Calculated properties

compound  system  functional  remark  (+1/0) charge transition level above the VBM of In$_{0.5}$Ga$_{0.5}$As [eV]  conduction band minimum of In$_{0.5}$Ga$_{0.5}$As minus the (+1/0) charge transition level [eV]  defect level (+1/0) above E$_V$ of a-Al$_2$O$_3$ [eV]  (+1/0) charge transition level below the CBM of amorphous Al$_2$O$_3$ [eV]
interstitial H near the interface of Al2O3 on As-terminated In0.5Ga0.5As(001)  1.3 Å into the In0.5Ga0.5As from interface 2, the lower As-terminated (001) face of In0.5Ga0.5As against Al2O3, bonded to 1 As at charge +1, bonded to 1 As at charge -1  hybrid DFT (HSE06)  one site in one model; one charge is only metastable; a charge may be bound only by the small cell; this method missed its lab check  0.78  -0.26  4.35  1.08